Computed values

Crystal & System & Method & Remark & Result \\
\hline
the aqueous equilibrium [Co(H2O)6]³⁺ + C2H3O2⁻ ⇌ [Co(C2H3O2)(H2O)5]²⁺ + H2O & ligand, in any protonation state: acetate & PBE0-D3(BJ)/SMD//B3LYP-D4 with 12 explicit outer waters & the same calculation in ωB97M-V/SMD missed its lab check; the method's mean absolute error on like measurements is 2.2 log units & lg K for complex formation at 25 °C 5.3 \\
substitutional nitrogen impurity (N_O) in amorphous In-Ga-Zn-O of composition In:Ga:Zn = 1:1:4 & O site, d(Zn–O) = 1.90, 1.91 Å and d(In–O) = 2.07 Å in the defect-free cell & r²SCAN & a learned potential made the glass; not checked against measurements, and a related check on crystals missed; a single hole may be bound too weakly; one site in one model; may include the glass's own relaxation; includes a lasting rearrangement of the glass & (+/0) level's depth below the conduction band minimum 1.16 eV; (+/0) level relative to the valence band maximum 0.09 eV \\
subsurface interstitial C under the Ir(111) surface & 1.7 C atoms/nm², most stable site 2.15 to 4.3 Å deep & rev-vdW-DF2 & - & maximum host-atom displacement Δr_max 0.15 Å; lattice distortion energy of the host 0.84 eV \\
low-density a-InGaZnO4 model with ρ = 5.53 g·cm⁻³ & O atom (bonded to 2 In and 1 Zn; 3.54 Å from the defect) at an O vacancy (charge 0; the missing O was bonded to 1 Ga and 3 Zn; nearest metals Zn at 1.7 Å, Ga at 1.8 Å, Zn at 2.2 Å, Zn at 3.3 Å and Zn at 3.5 Å) & r²SCAN & not checked against measurements; a learned potential made the glass; with the core hole its sign may differ & initial-state O 1s core-level shift (CLS) from the mean O binding energy in the defect-free film -0.39 eV; O 1s binding energy shift in the initial-state approximation, relative to the same atom without the defect -0.11 eV \\
Si(100)-(2×1):H (one H on each dimer atom) with 3.4 H per nm² replaced by Cl & 1.18 nm² supercell & r2SCAN+rVV10 & this method missed its lab check on level shifts & ΔE_vac vs. the unmodified surface (referenced to the potential deep in the slab) 0.69 eV \\
unpassivated germanium (100) in the p(2×2) tilted-dimer structure & Mo atom (bonded to 2 O and 2 Cl, and to Ge of the surface) of intact adsorbed MoO2Cl2, surface coverage 0.78 nm⁻² & r2SCAN on r2SCAN+rVV10 geometries & - & Bader atomic charge q(Mo) in the electronic ground state 2.14 e \\
the reaction SiHCH3* → CH3* + SiH* on Si-terminated C54-TiSi2(111) & - & harmonic transition-state theory on RPBE//rev-vdW-DF2 & - & log10(k_f/s⁻¹) at 200 °C -4.0; log10(k_f/s⁻¹) at 300 °C -1.2; log10(k_f/s⁻¹) at 400 °C 0.7; log10 of the site-normalized backward rate constant in s⁻¹ at unit coverages, 300 °C 3.8 \\
amorphous TiO2 & one H2 molecule & transition-state theory on r2SCAN on r2SCAN+rVV10 geometries & not checked against measurements; a learned potential made the glass; for the intact gas, which may also react with the glass; uncertain by an order of magnitude or more; a real film may be far more permeable; in some cells a lower path may be missing & base-10 logarithm of the dilute-gas permeability P in mol/(m s Pa) at 25 °C, median across 5 cells -42.4; base-10 logarithm of the dilute-gas permeability P in mol/(m s Pa) at 200 °C, median across 5 cells -31.8; base-10 logarithm of the dilute-gas permeability P in mol/(m s Pa) at 400 °C, median across 5 cells -26.4 \\